DFT results

| Compound | Functional | Spacing [Å] |
|---|---|---|
| Au (001)/M′-fergusonite-structured YTaO₄ (010) | r2SCAN+rVV10 | 2.36 |
| Rh(001) on LaAlO3(10−10) (rhombohedral perovskite structure) | r2SCAN+rVV10 | 1.51 |
| In(101) on ScPO4(100) (zircon structure) | r2SCAN+rVV10 | 2.50 |
| Ir(111) on AlF3(10−10) (rhombohedral trifluoride structure) | r2SCAN+rVV10 | 2.74 |
| Tl (0001)/rhombohedral trifluoride-structured AlF₃ (101̄0) | r2SCAN+rVV10 | 2.63 |
| Ag(111) on AlF3(01−12) (rhombohedral trifluoride structure) | r2SCAN+rVV10 | 2.40 |
| Cu(111) on LaPO4(010) (monazite structure) | r2SCAN+rVV10 | 2.06 |
| Ga (010)/TiO₂ (101) (rutile type) | r2SCAN+rVV10 | 1.69 |